Computed values

## SrCdO₂ [P4/mmm, tetragonal]
DFT-r2SCAN results
energy of formation: -1.95 eV/atom

## NbAgCo2Ni2 [Imm2]
DFT (LDA) results
remark: doubtful
energy of formation: -0.13 eV/atom

## Na₂CdCl₄ [Cmmm, orthorhombic]
WC results
energy of formation: -1.56 eV/atom

## lanthanum fluorosulfide (LaSF) [P6₃/mmc, hexagonal]
DFT-PBEsol results
energy of formation: -3.13 eV/atom

## Te4As3PSe2 [Cm]
rVV10 results
energy of formation: 0.00 eV/atom

## ZrRuRhGa [F-43m]
RPA@r²SCAN results
energy of formation: -0.83 eV/atom

## ordered FrMg₀.₅Zn₀.₅I₃ [P3̄m1, trigonal]
AM05 results
remark: doubtful: it includes the strain energy of another functional's geometry
energy of formation: -1.13 eV/atom

## CaTi2Au3 [P4/mmm]
SevenNet-0 (machine-learned potential) results
energy of formation: -0.54 eV/atom

## Sc3AlN [Cmmm]
DFT (LDA) results
energy of formation: -1.25 eV/atom

## AgAuSn₈ [C222, orthorhombic]
MS-B86bl results
energy of formation: -0.06 eV/atom

## WRuCoPd [Pmmm, orthorhombic]
PET-OMat-S (machine-learned potential) results
energy of formation: 0.04 eV/atom

## CdPbBi₂ [I4̄2d, tetragonal]
DFT-HSE06 results
energy of formation: 0.10 eV/atom